First-principles data

PBEsol run on Cs2CaICl3 (Immm) finished: formation enthalpy = -2.1 eV/atom
optPBE-vdW run on CuIn3 (P2_1/m) (remark: doubtful: it includes the strain energy of another functional's geometry) finished: formation enthalpy = 0.1 eV/atom
PBEsol run on BaSrAu4Al2Sn2 (Imma) finished: formation enthalpy = -0.6 eV/atom
vdW-DF2 run on Ta5Ru (Cmmm) (remark: doubtful: it includes the strain energy of another functional's geometry) finished: formation enthalpy = -0.1 eV/atom